DFT-PBEsol run on W3TaC2N2 [No. 156] finished: lowest zone-centre optic mode frequency (negative when imaginary) = 104.3 1/cm, ab-plane electron-phonon resistivity at 300 K = 45.73 μΩ-cm, 300 K lattice-scattering resistivity along c = 55.25 μΩ-cm, total EPC strength λ = 0.802, mean free path le of conduction electrons at 300 K = 3.741 nm
DFT-r2SCAN run on CaF2-type Al2Pt finished: DOS near EF (about ±0.2 eV) = 0.379 states/eV per atom, mean Fermi speed = 10.34 10⁵ m/s
DFT-PBEsol run on Cs3Fr3H2Br4 [No. 12] (remark: doubtful) finished: harmonic mean of the directional hole effective masses = 6.913 m_0
vdW-DF-C09 run on Ti3FeAl4 [P4/mmm], on the lattice of Mn3FeAl4 finished: DOS near EF (about ±0.2 eV) = 0.828 states/eV per atom